| formula | case | theory | remark | result |
|---|---|---|---|---|
| isolated slab with 2 metal-atom layers built from bulk P42/nmc ZrO2 in the (001) orientation | planes indexed using lattice constants 3.6, 3.6, 5.2 Å, after adsorption of 2 H2O on each face of the 26 Å² cell | one-shot HSE06 on r2SCAN+rVV10 orbitals and geometries | the same calculation in r2SCAN+rVV10 missed its lab check; the film left that phase as it relaxed, and what it became depends on the search | energy change from the bare film (per H2O taken up, negative if favorable) -0.988 eV |
| free-standing (001) slab of polar orthorhombic (Pca21) HfO2 with 8 cation layers | polar axis along c, 2 × (O → 2 F) per face per 26 Å² cell, face polarity as cut | LDA on r2SCAN+rVV10 geometries | not checked against measurements; the film left that phase as it relaxed, and what it became depends on the search; rough, as the bare film leaves this phase | energy change from the bare film (per O replaced by 2 F, taking up HF and giving off H2O, negative if favorable) -2.766 eV |